At the r2SCAN meta-GGA level, rhombohedral Zn2Sc2O5 (R3m) shows an electrons per atom (filled shells, Zn 3d) of 9.9, a band centre from the valence band top (filled shells, Zn 3d) of -4.25 eV, an electrons per atom (filled shells, Sc 3d) of 1.2, a band centre from the valence band top (filled shells, Sc 3d) of -3.10 eV, an electrons per atom (filled shells, O 2p) of 5.1 and a band centre from the valence band top (filled shells, O 2p) of -2.44 eV.
At the r2SCAN meta-GGA level, monoclinic Mg2Pd2Zn3 (C2/m) shows an electrons per atom (filled shells, Pd 4d) of 9.7, a band centre from the Fermi level (filled shells, Pd 4d) of -3.38 eV, an electrons per atom (filled shells, Zn 3d) of 10 and a band centre from the Fermi level (filled shells, Zn 3d) of -7.47 eV.
According to r2SCAN meta-GGA, rhombohedral CaPd4GaSn2 (R-3m) has an electrons per atom (filled shells, Sn 5s) of 1.4, a band centre from the Fermi level (filled shells, Sn 5s) of -7.83 eV, an electrons per atom (filled shells, Sn 5p) of 2.9 and a band centre from the Fermi level (filled shells, Sn 5p) of -3.25 eV.
According to r2SCAN meta-GGA, Na4AuPu3S8 (C2/m) has an electrons per atom (filled shells, Au 5d) of 9.4, a band centre from the Fermi level (filled shells, Au 5d) of -4.17 eV, an electrons per atom (filled shells, Pu 6d) of 2.1, an electrons per atom (filled shells, Pu 5f) of 5.2, a band centre from the Fermi level (filled shells, Pu 5f) of -1.11 eV and an electrons per atom (filled shells, S 3p) of 4.7.
According to r2SCAN meta-GGA, monoclinic Ag2AuF6 (C2/c) has an electrons per atom (filled shells, Ag 4d) of 9.6, a band centre from the Fermi level (filled shells, Ag 4d) of -1.93 eV, an electrons per atom (filled shells, Au 5d) of 8.6, a band centre from the Fermi level (filled shells, Au 5d) of -3.83 eV, an electrons per atom (filled shells, F 2p) of 5.6 and a band centre from the Fermi level (filled shells, F 2p) of -3.90 eV.
At the r2SCAN meta-GGA level, orthorhombic La2Ga3 (Cmce) shows an electrons per atom (filled shells, La 5d) of 2.1, a band centre from the Fermi level (filled shells, La 5d) of -1.72 eV, an electrons per atom (filled shells, La 4f) of 0.1, a band centre from the Fermi level (filled shells, La 4f) of -1.15 eV, an electrons per atom (filled shells, Ga 4s) of 1.1 and a band centre from the Fermi level (filled shells, Ga 4s) of -6.06 eV.
At the r2SCAN meta-GGA level, hexagonal Ti3FeAl3Si2 (P-62m) shows an electrons per atom (filled shells, Ti 3d) of 3.0, a band centre from the Fermi level (filled shells, Ti 3d) of -2.05 eV, an electrons per atom (filled shells, Fe 3d) of 7.1, a band centre from the Fermi level (filled shells, Fe 3d) of -2.03 eV, an electrons per atom (filled shells, Al 3p) of 2.3 and a band centre from the Fermi level (filled shells, Al 3p) of -4.23 eV.
At the r2SCAN meta-GGA level, Y2Cr4Zn3C3 (C2/c) shows an electrons per atom (filled shells, Y 4d) of 2.3, an electrons per atom (filled shells, Cr 3d) of 5.1, a band centre from the Fermi level (filled shells, Cr 3d) of -2.18 eV, an electrons per atom (filled shells, Zn 3d) of 9.9, a band centre from the Fermi level (filled shells, Zn 3d) of -7.10 eV and an electrons per atom (filled shells, C 2p) of 3.3.
At the r2SCAN meta-GGA level, hexagonal MoRhIr6 (P-6m2) shows an electrons per atom (filled shells, Mo 4d) of 5.1, a band centre from the Fermi level (filled shells, Mo 4d) of -3.76 eV, an electrons per atom (filled shells, Rh 4d) of 8.1, a band centre from the Fermi level (filled shells, Rh 4d) of -3.58 eV, an electrons per atom (filled shells, Ir 5d) of 7.8 and a band centre from the Fermi level (filled shells, Ir 5d) of -4.04 eV.
According to r2SCAN meta-GGA, monoclinic CeVO4Cl (C2/m) has an electrons per atom (filled shells, Ce 5d) of 1.3, a band centre from the valence band top (filled shells, Ce 5d) of -3.08 eV, an electrons per atom (filled shells, Ce 4f) of 0.9, a band centre from the valence band top (filled shells, Ce 4f) of -1.67 eV, an electrons per atom (filled shells, V 3d) of 2.9 and a band centre from the valence band top (filled shells, V 3d) of -3.44 eV.
At the r2SCAN+rVV10 level, tetragonal Ba2NbS4 (I4/mmm) shows an electrons per atom (filled shells, Ba 5p) of 6.0, a band centre from the Fermi level (filled shells, Ba 5p) of -13.27 eV, an electrons per atom (filled shells, Nb 4d) of 4.0, an electrons per atom (filled shells, S 3p) of 5.0 and a band centre from the Fermi level (filled shells, S 3p) of -3.19 eV.
According to r2SCAN meta-GGA, RbSnO(AsO4) (Pna21) has an electrons per atom (filled shells, As 4s) of 0.5, a band centre from the valence band top (filled shells, As 4s) of -8.80 eV, an electrons per atom (filled shells, As 4p) of 1.2, a band centre from the valence band top (filled shells, As 4p) of -4.84 eV, an electrons per atom (filled shells, O 2p) of 5.0 and a band centre from the valence band top (filled shells, O 2p) of -2.31 eV.
At the r2SCAN meta-GGA level, Na5LaMo4O16 (I41/a) shows an electrons per atom (filled shells, O 2p) of 4.8 and a band centre from the valence band top (filled shells, O 2p) of -1.67 eV.
According to r2SCAN meta-GGA, Zr4CuC2N (R-3m) has an electrons per atom (filled shells, N 2p) of 4.2 and a band centre from the Fermi level (filled shells, N 2p) of -4.58 eV.
At the r2SCAN meta-GGA level, tetragonal EuAu2Al2 (P4/nmm) shows an electrons per atom (filled shells, Eu 5d) of 1.8, a band centre from the Fermi level (filled shells, Eu 5d) of -2.85 eV, an electrons per atom (filled shells, Eu 4f) of 6.8, a band centre from the Fermi level (filled shells, Eu 4f) of -0.31 eV, an electrons per atom (filled shells, Au 5d) of 9.6 and a band centre from the Fermi level (filled shells, Au 5d) of -5.39 eV.
According to r2SCAN+rVV10, rhombohedral Bi6SnTe10 (R-3m) has an electrons per atom (filled shells, Te 5s) of 1.9, a band centre from the valence band top (filled shells, Te 5s) of -10.87 eV, an electrons per atom (filled shells, Te 5p) of 4.3 and a band centre from the valence band top (filled shells, Te 5p) of -2.38 eV.
At the r2SCAN+rVV10 level, triclinic RbHg2InI4 (P1) shows an electrons per atom (filled shells, In 5p) of 1.7, an electrons per atom (filled shells, I 5p) of 5.3 and a band centre from the valence band top (filled shells, I 5p) of -1.81 eV.
According to r2SCAN meta-GGA, monoclinic NdPuN2I (P2_1/m) has an electrons per atom (filled shells, N 2p) of 3.8, a band centre from the valence band top (filled shells, N 2p) of -2.55 eV, an electrons per atom (filled shells, I 5p) of 5.3 and a band centre from the valence band top (filled shells, I 5p) of -3.78 eV.
At the r2SCAN meta-GGA level, orthorhombic Mn2Fe (Cmcm) shows an electrons per atom (filled shells, Mn 3d) of 5.6, a band centre from the Fermi level (filled shells, Mn 3d) of -3.19 eV, an electrons per atom (filled shells, Fe 3d) of 6.7 and a band centre from the Fermi level (filled shells, Fe 3d) of -2.81 eV.
According to r2SCAN meta-GGA, monoclinic Ba4LaRu3O12 (Cm) has an electrons per atom (filled shells, Ru 4d) of 5.8, a band centre from the valence band top (filled shells, Ru 4d) of -4.30 eV, an electrons per atom (filled shells, O 2p) of 4.9 and a band centre from the valence band top (filled shells, O 2p) of -3.61 eV.
At the r2SCAN+rVV10 level, cubic Tb4Sb3 (I-43d) shows an electrons per atom (filled shells, Tb 5d) of 2.2, a band centre from the Fermi level (filled shells, Tb 5d) of -2.35 eV, an electrons per atom (filled shells, Sb 5s) of 1.5, a band centre from the Fermi level (filled shells, Sb 5s) of -9.83 eV, an electrons per atom (filled shells, Sb 5p) of 3.7 and a band centre from the Fermi level (filled shells, Sb 5p) of -3.07 eV.
At the r2SCAN+rVV10 level, K2CdZnCl6 (R-3) shows an electrons per atom (filled shells, Cl 3p) of 5.7 and a band centre from the valence band top (filled shells, Cl 3p) of -1.38 eV.
According to r2SCAN meta-GGA, tetragonal NaMg4Pd5 (P4/mmm) has an electrons per atom (filled shells, Pd 4d) of 9.7 and a band centre from the Fermi level (filled shells, Pd 4d) of -3.02 eV.
At the r2SCAN+rVV10 level, tetragonal Ag2ZnGeTe4 (I-4) shows an electrons per atom (filled shells, Ag 4d) of 9.9, a band centre from the valence band top (filled shells, Ag 4d) of -4.07 eV, an electrons per atom (filled shells, Zn 3d) of 10, a band centre from the valence band top (filled shells, Zn 3d) of -7.28 eV, an electrons per atom (filled shells, Ge 4s) of 1.4 and a band centre from the valence band top (filled shells, Ge 4s) of -9.70 eV.